Computed values

W-Mo-Cr compound W$_4$Mo$_4$Cr [#69], (110) surface plane, d$_{slab}$ = 8.0 Å by r2SCAN → surface energy γ 3.6 J/m²